DFT results

## Ta3NbV8 (space group P3m1)
DFT (r2SCAN) results
intraband plasma frequency: 2.42 eV
root mean square (RMS) electron velocity on the Fermi surface: 2.01 ×10⁵ m/s
ρ_0λ product: 19.6 ×10⁻¹⁶ Ω m²
plasma frequency along the direction where it is lowest: 2.22 eV
Drude plasma energy (maximum over directions): 2.51 eV
best-axis ρλ: 18.2 ×10⁻¹⁶ Ω m²

## C4H10CdN6OS2 (space group P2/c)
r2SCAN+rVV10 results
stiffness coefficient c44: 6.5 GPa
stiffness coefficient c55: 10.4 GPa
stiffness coefficient c66: 5.9 GPa
stiffness coefficient c15: 0.3 GPa
stiffness coefficient c25: -0.8 GPa
stiffness coefficient c35: 5.7 GPa

## Nd2O2Se (neodymium oxyselenide) (space group P-3m1)
hybrid DFT (HSE06) results
remark: 4f levels left out
calculated minimum vertical gap between the valence and conduction bands: 3.62 eV

## Na4Hf2Ge3O12 (space group R-3c)
DFT (r2SCAN) results
dE_g/dP: 35.6 meV/GPa
calculated derivative of the band gap with respect to ln V: -3.35 eV
calculated direct band gap deformation potential ∂E_g,dir/∂ln V: -3.35 eV
bulk modulus: 94.1 GPa

## CoRh14Pt (space group Amm2)
DFT (r2SCAN) results
magnetic moment per atom: 0.00 μB/atom

## Y2Co2SiC (space group Immm)
DFT (r2SCAN) results
D(E_F): 0.18 per eV per atom

## KLiScBr5 (space group C2/c)
hybrid DFT (HSE06) results
calculated minimum vertical gap between the valence and conduction bands: 4.30 eV
calculated E_g (with SOC): 4.21 eV

## Ba2MgPd4Bi3 (space group P-4m2)
r2SCAN+rVV10 results
L* value: 74
a*: 5
b*: 15
C*: 16